First-principles data

Q: What does DFT-PBEsol give for Y2Pt4ZnPb3 (No. 115) (fixed Y2Pt4ZnGa3 cell)?
A: The R at 589 nm is 48.08 %, the refractive index at 589 nm is 2.327, the optical extinction coefficient at a wavelength of 589 nm is 2.619, the refractive index at 193 nm is 1.722 and the optical extinction coefficient at a wavelength of 193 nm is 1.864.

Q: What does DFT-PBEsol give for AgCu2S2O10 (No. 12) ([010] axis strained uniaxially by -1%)?
A: The R at 589 nm is 10.89 %, the refractive index at 589 nm is 1.041, the optical extinction coefficient at a wavelength of 589 nm is 0.712, the refractive index at 193 nm is 2.064 and the optical extinction coefficient at a wavelength of 193 nm is 0.192.

Task: estimate the N12 result for PtTl2F6 (No. 164) ([1-100] axis strained uniaxially by +3%).
Answer: R at 589 nm 14.64 %, refractive index at 589 nm 2.239, optical extinction coefficient at a wavelength of 589 nm 0.003, refractive index at 193 nm 2.493 and optical extinction coefficient at a wavelength of 193 nm 1.815

Q: What does DFT (r2SCAN) give for Hf2VAl (No. 123) (fixed Hf2VIn cell) (remark: doubtful: the cells may be in different spin or electronic states, so their differences needn't come from the stated change)?
A: The R at 589 nm is 52.47 %, the refractive index at 589 nm is 4.212, the optical extinction coefficient at a wavelength of 589 nm is 2.878, the refractive index at 193 nm is 1.190 and the optical extinction coefficient at a wavelength of 193 nm is 1.972.

Task: estimate the r2SCAN0+SOC result for NaAu3ZrSe2S2 (No. 35).
Answer: R at 589 nm 25.86 %, refractive index at 589 nm 3.049, optical extinction coefficient at a wavelength of 589 nm 0.238, refractive index at 193 nm 1.958 and optical extinction coefficient at a wavelength of 193 nm 1.603

Q: What does DFT-PBEsol give for Zr2VSi2 (P4/mbm)?
A: The R at 589 nm is 49.32 %, the refractive index at 589 nm is 3.236, the optical extinction coefficient at a wavelength of 589 nm is 2.756, the refractive index at 193 nm is 2.171 and the optical extinction coefficient at a wavelength of 193 nm is 2.570.

Q: What does SCAN give for Hf4AlC2As (P-6m2) (on the lattice of Hf4SnC2As)?
A: The R at 589 nm is 45.73 %, the refractive index at 589 nm is 3.114, the optical extinction coefficient at a wavelength of 589 nm is 2.455, the refractive index at 193 nm is 2.002 and the optical extinction coefficient at a wavelength of 193 nm is 1.981.

Task: estimate the HSE06+BSE result for Cd2As2O7 (No. 2).
Answer: R at 589 nm 10.12 % and refractive index at 589 nm 1.933

Q: What does TM give for Cd8S3O2SeTe2 (No. 25)?
A: The R at 589 nm is 21.91 %, the refractive index at 589 nm is 2.713, the optical extinction coefficient at a wavelength of 589 nm is 0.333, the refractive index at 193 nm is 1.769 and the optical extinction coefficient at a wavelength of 193 nm is 1.805.

Task: estimate the DFT-PBEsol result for CaTiSe3 (No. 221).
Answer: R at 589 nm 61.91 %, refractive index at 589 nm 1.646, optical extinction coefficient at a wavelength of 589 nm 3.207, refractive index at 193 nm 2.054 and optical extinction coefficient at a wavelength of 193 nm 1.656

Q: What does DFT (r2SCAN) give for AlB3NP3 (No. 6)?
A: The R at 589 nm is 26.16 %, the refractive index at 589 nm is 3.081, the optical extinction coefficient at a wavelength of 589 nm is 0.187, the refractive index at 193 nm is 2.908 and the optical extinction coefficient at a wavelength of 193 nm is 2.941.

Task: estimate the DFT (r2SCAN) result for AuCu3 (No. 25).
Answer: R at 589 nm 68.88 %, optical extinction coefficient at a wavelength of 589 nm 3.681 and optical extinction coefficient at a wavelength of 193 nm 1.453

Task: estimate the DFT-PBEsol result for Ga3Al5N7P (P3m1).
Answer: R at 589 nm 14.83 %, refractive index at 589 nm 2.235, optical extinction coefficient at a wavelength of 589 nm 0.178, refractive index at 193 nm 2.512 and optical extinction coefficient at a wavelength of 193 nm 1.569

Q: What does r2SCAN+rVV10 give for 2H-WTe2?
A: The R at 589 nm is 42.34 %, the refractive index at 589 nm is 4.427, the optical extinction coefficient at a wavelength of 589 nm is 1.122, the refractive index at 193 nm is 1.389 and the optical extinction coefficient at a wavelength of 193 nm is 2.108.

Q: What does DFT-PBEsol give for MgPd3Cu2 (No. 164) (+1.5% isotropic strain within the (10-10) plane)?
A: The R at 589 nm is 62.40 %, the refractive index at 589 nm is 2.282, the optical extinction coefficient at a wavelength of 589 nm is 3.675, the refractive index at 193 nm is 1.061 and the optical extinction coefficient at a wavelength of 193 nm is 1.381.

Task: estimate the DFT-PBEsol result for NaRuS3 (No. 148) (remark: doubtful: the cells may differ in a second way, such as a distortion that only some of them made, so their differences needn't come from the stated change).
Answer: R at 589 nm 35.72 %, refractive index at 589 nm 2.755, optical extinction coefficient at a wavelength of 589 nm 1.745, refractive index at 193 nm 1.770 and optical extinction coefficient at a wavelength of 193 nm 1.361

Task: estimate the DFT (r2SCAN) result for BaLa2PdO5 (No. 127).
Answer: R at 589 nm 17.43 %, refractive index at 589 nm 2.433, optical extinction coefficient at a wavelength of 589 nm 0.000, refractive index at 193 nm 1.965 and optical extinction coefficient at a wavelength of 193 nm 0.986

Q: What does HSE06+BSE give for BaCdO2 (No. 129) (fixed BaZnO2 cell)?
A: The R at 589 nm is 14.50 % and the refractive index at 589 nm is 2.230.

Task: estimate the DFT-PBEsol result for Hf2MnNi2 (No. 71).
Answer: R at 589 nm 60.02 %, refractive index at 589 nm 3.283, optical extinction coefficient at a wavelength of 589 nm 3.808, refractive index at 193 nm 1.330 and optical extinction coefficient at a wavelength of 193 nm 2.054

Q: What does hybrid DFT (HSE06) give for Ba3In2O6 (No. 139) ((001) plane strained biaxially by -2.4%, remaining dimensions unchanged) (remark: doubtful)?
A: The R at 589 nm is 11.34 %.

Q: What does DFT-PBEsol give for CaYSe2 (R-3m) (+4.5% biaxial strain in the (0001) plane, other dimensions held)?
A: The R at 589 nm is 9.619 %, the refractive index at 589 nm is 1.710, the optical extinction coefficient at a wavelength of 589 nm is 0.473, the refractive index at 193 nm is 1.857 and the optical extinction coefficient at a wavelength of 193 nm is 2.056.

Task: estimate the HSE06+BSE result for PbZrO3 (R-3c) (+3% shear strain between [1-100] and [0001]).
Answer: R at 589 nm 20.24 % and refractive index at 589 nm 2.636
As measured, unstrained PbZrO3 (Pbam) has a refractive index of 2.18 (at 589 nm, middle principal value).

Task: estimate the DFT (r2SCAN) result for Mn2Au5 (No. 12) (non-spin-polarized).
Answer: R at 589 nm 65.15 %, optical extinction coefficient at a wavelength of 589 nm 4.298 and optical extinction coefficient at a wavelength of 193 nm 1.716

Task: estimate the DFT-PBEsol result for MoAg2Co (No. 63).
Answer: R at 589 nm 59.32 %, refractive index at 589 nm 3.517, optical extinction coefficient at a wavelength of 589 nm 3.766, refractive index at 193 nm 1.147 and optical extinction coefficient at a wavelength of 193 nm 1.906